Simulation summary

HSE06 run on palmierite-type Ba₃Nb₂O₈ finished: calculated minimum direct band gap = 6.22 eV
r2SCAN run on KLi5O3 (P4/nmm) finished: mean atomic volume = 9.8 Å^3/atom
HSE06 run on La₄N₂S₃ (Pnnm) finished: calculated minimum direct band gap = 2.54 eV
r2SCAN run on rock-salt EuS (Fm-3m) finished: max. atomic moment = 6.79 μ_B, saturation magnetization = 1.61 T, Fermi-level spin polarization magnitude = 87 %, energy advantage of parallel spin alignment over the best alternative arrangement = 27 meV per magnetic atom [measured: saturation magnetisation = 1.558 T (0 K)]
PBEsol run on YRh2Si2 (I4/mmm) finished: crystal density = 7.30 g/cm³, DOS at the Fermi level = 0.45 per eV per atom
r2SCAN+rVV10 run on UN2 (Fm-3m), (111) surface finished: valence band maximum below the vacuum level = 5.64 eV
r2SCAN+rVV10 run on PbLa₂I₂ (P-3m1) finished: mean atomic volume = 40.6 Å^3/atom
PBE run on CsCu₄Au₄ (P4/mmm) finished: mean atomic volume = 21.0 Å^3/atom